Calculated properties

At the r2SCAN molecular dynamics level, one impact of a neutral 25 eV Ne atom on initially bare Si(100), with buckled dimers (p(2×2)), after adding 13.5 F per nm² (incident along the normal, aimed at a point 0.1 Å from the highest Si atom, on a line that passes 1.30 Å from F 0.8 Å above the top and 1.50 Å from F 0.6 Å above the top, slab at 0 K) (remark: not checked against measurements; one trajectory, not a mean) shows a kinetic energy of the reflected Ne of 5.60 eV, a share of its energy that the reflected Ne keeps of 22.4 %, an exit angle of the reflected Ne (from the normal) of 39 degrees and a scattering angle of the reflected Ne (from its incident direction) of 141 degrees.